First-principles data

crystal & functional & remark & log10 k$_{HPL}$ at 100 °C (k in cm³/molecule/s) & log10 k$_{HPL}$ at 200 °C (k in cm³/molecule/s) & log10 k$_{HPL}$ at 300 °C (k in cm³/molecule/s) & log10 k$_{HPL}$ at 400 °C (k in cm³/molecule/s) \\
\hline
the gas-phase ligand exchange SiBr4 + AlI3 → SiBr3I + AlBrI2 & transition-state theory with Eckart tunneling on PW6B95-D3(BJ)//ωB97X-D3(BJ) & not checked against measurements & -23.4 & -21.7 & -20.7 & -19.9 \\
gas-phase insertion MoHCp(CO)3 + SiCl2 → Mo(SiHCl2)Cp(CO)3 & transition-state theory with Eckart tunneling on r2SCAN-D4//ωB97X-D3(BJ) & the same calculation in ωB97M-V missed its lab check on rates; may be far slower at low pressure & -18.7 & -18.1 & -17.7 & -17.4 \\